{"compound": "one Pt atom on free-standing pristine graphene, at 4% biaxial tension", "system": "where the atom settles on the sheet", "method": "r²SCAN+rVV10", "electrons lost by Pt according to Bader charge analysis [e]": 0.06, "Hirshfeld moment on Pt [Bohr magnetons]": 0.00, "total spin moment of the cell [Bohr magnetons]": 0, "nearest-neighbor Pt–C distance [Å]": 2.06}
{"compound": "Au/Mo(110) surface alloy with 0.25 ML Au in the top layer", "method": "r²SCAN+rVV10", "remark": "the added element's arrangement is assumed", "d-band centre of top-layer Au with respect to EF [eV]": -4.20, "d-band centre of top-layer Mo with respect to EF [eV]": -0.22}
{"compound": "gas-phase reaction Cu(thd) → Cu + thd", "system": "thd: 2,2,6,6-tetramethyl-3,5-heptanedionato", "method": "ωB97M(2)//PBE0-D3(BJ)", "remark": "not checked against measurements", "bond-breaking enthalpy at 298 K [kJ/mol]": 358.3}
{"compound": "interstitial N atom in the subsurface layers of the Al/Sc-terminated Al3Sc(111) slab", "system": "most stable subsurface site within 2.15 Å of the surface, 1.1 N per nm²", "method": "rev-vdW-DF2", "height of N relative to the top atomic plane of the clean surface [Å]": -1.39, "N–Al NN distance [Å]": 2.02, "N–Sc NN distance [Å]": 2.12, "atoms-in-molecules (AIM) charge of nitrogen [e]": -2.44}
{"compound": "amorphous phase of In-Ga-Zn-O with 1:3:6 cation stoichiometry", "system": "O atom (bonded to 1 In, 1 Ga and 1 Zn at 1.78 to 2.08 Å), no defects, quench #2", "method": "r²SCAN with semicore states", "remark": "such values missed their lab check; a learned potential made the glass", "¹⁷O quadrupolar coupling constant C_Q [MHz]": 5.30}
{"compound": "gas-phase DEA reaction BCl2(NSi2H6) + e⁻ → BCl(NSi2H6) + Cl⁻", "method": "ωB97M-V//ωB97X-D3(BJ)", "remark": "not checked against measurements", "minimum energy thermochemically required for the reaction at 0 K [eV]": 1.64}
{"compound": "clean monoclinic HfO2(-111) surface", "system": "surface O atom (bonded to 3 Hf, and to Zn of the adsorbate; 0.6 Å below the adsorbate-free surface's top heavy atom) beside intact adsorbed ZnEt2, 0.76 nm⁻² coverage", "method": "r²SCAN+rVV10", "minimum bond distance r_min(O–Hf) [Å]": 2.13, "length of the longest oxygen–hafnium bond [Å]": 2.33, "r(O_surf–Zn_ads) [Å]": 2.26}
{"compound": "α-cristobalite SiO2(101) with 4.9 single silanols per nm²", "system": "etch step (*CH2)SiF2(CH3) + HF(g) → *CH3 + SiF3(CH3)(g) (HF breaking the last Si-C back bond), 1.63 nm² cell", "method": "HSE06-D3(BJ)//r²SCAN+rVV10", "calculated initial thin-slab band gap including surface states [eV]": 7.41, "vacuum-aligned HOMO level of the starting slab [eV]": -8.80, "pre-reaction lowest unoccupied energy level of the slab with respect to vacuum [eV]": -1.39, "calculated electronic gap of the thin slab model at the TS geometry, counting surface states [eV]": 7.76, "calculated electronic band gap of the thin slab model at the end of the step, including surface states, with any evolved gas removed [eV]": 7.57, "highest occupied energy level of the slab relative to vacuum after the reaction step and removal of any gaseous product [eV]": -8.84}
{"compound": "a-Al2O3 slab with 7.2 surface OH per nm²", "system": "full inhibitor layer of butanoic acid (bound by nPrCOOH + OH* → C4H7O2* + H2O), A = 1.11 nm², θ = 4.5 molecules nm⁻²", "method": "optB88-vdW//r²SCAN+rVV10", "remark": "r2SCAN+rVV10 missed its lab check on layers' densities and losses; one patch of a glass that a learned potential made; the slab has a lower form", "average ΔE of reaction per molecule [eV]": -0.66, "reaction energy for reinstating the most weakly bound molecule in the layer [eV]": -0.71}
{"compound": "amorphous InGaZnO4 (cooled at 3 K/ps)", "system": "O atom (bonded to 1 In, 1 Ga and 1 Zn; 3.92 Å from the defect) at an O vacancy (charge 0; the missing O was bonded to 2 Ga and 1 Zn; nearest metals Ga at 1.4 Å, Zn at 1.4 Å, Ga at 2.1 Å, Zn at 3.5 Å and Zn at 3.6 Å)", "method": "r2SCAN", "remark": "such values missed their lab check; a learned potential made the glass", "¹⁷O quadrupolar coupling constant C_Q [MHz]": 5.28, "electric-field-gradient (EFG) asymmetry η": 0.21}
{"compound": "InCl(OCH2CF3)⁺ formation from gas-phase InCl2(OCH2CF3) (e⁻ + InCl2(OCH2CF3) → InCl(OCH2CF3)⁺ + Cl + 2e⁻)", "method": "B2GP-PLYP-D3(BJ)//ωB97X-D3(BJ)", "remark": "not checked against measurements", "minimum energy thermochemically required for the reaction at 0 K [eV]": 11.39}
{"compound": "bcc tantalum", "system": "substitutional Au atom (Au_Ta)", "method": "RPBE", "remark": "the same calculation in PBEsol missed its lab check", "one third of the trace of the isotropic elastic dipole tensor, Tr(P)/3 (positive if the defect expands the lattice) [eV]": -1.8}
{"compound": "Ni(tmeda)Cl2 adsorbed on Ni/Si-terminated NiSi(010) (axes b < a < c)", "system": "tmeda: tetramethylethylenediamine", "method": "RPBE//rev-vdW-DF2", "remark": "the same calculation in rev-vdW-DF2 missed its lab check on binding energies; may be bound too weakly, as this method favours another spin; some starts fell apart, so it may be short-lived", "harmonic ΔG_ads at 200 °C, 10 Pa [eV]": 0.28, "harmonic ΔG_ads at 300 °C, 10 Pa [eV]": 0.56, "harmonic ΔG_ads at 400 °C, 10 Pa [eV]": 0.84}
{"compound": "gas-phase dissociative ionization e⁻ + SiCl2(NHMe2) → SiCl(NHMe2) + Cl⁺ + 2 e⁻", "method": "ωB97M-V//ωB97X-D3(BJ)", "remark": "not checked against measurements", "minimum energy thermochemically required for the reaction at 0 K [eV]": 17.56}
{"compound": "isolated Se⁰–Pb⁰ atom pair", "system": "lowest-energy electronic solution found, vs. two non-interacting atoms", "method": "scalar-relativistic CCSD(T)", "remark": "not checked against measurements; lacks spin-orbit coupling, which matters here", "interaction energy at a separation of 1.1 Å [eV]": 151.8, "interaction energy at a separation of 1.2 Å [eV]": 97.31, "interaction energy at a separation of 1.3 Å [eV]": 62.80, "interaction energy at a separation of 1.4 Å [eV]": 40.30, "interaction energy at a separation of 1.5 Å [eV]": 25.28, "interaction energy at a separation of 1.6 Å [eV]": 15.11}
{"compound": "defect-free freestanding graphene with one He atom on it", "method": "rev-vdW-DF2 on r²SCAN+rVV10 geometries", "remark": "r2SCAN+rVV10 missed its lab check on the few such cases measured", "adsorption energy E_ads in the physisorbed state (negative when bound) [eV]": -0.024}